Calculations on Os_Si in beta-trisilicon tetranitride (P6_3/m) (charge +2, spin 1, about Cs symmetry, nucleus: Si with 4 N at 1.71 to 1.80 Å, 3.26 Å from the atom with the most spin, mean of 2 alike) with HSE06 (remark: the ground state is unsure) yield a net spin on the atom (in its Voronoi cell) of 0.011 electrons, a net s spin on the atom (in its PAW sphere) of 0.001 electrons, a net p spin on the atom (in its PAW sphere) of 0.003 electrons and a net d spin on the atom (in its PAW sphere) of 0.004 electrons.